Simulation summary

the study of a defect (r²SCAN+rVV10, against HSE06's band edges) predicts that Zn on In's site in AgMg2InTe4 in I-42m has a defect's formation energy in mid-gap, under the growth that favours it of 0.32 eV.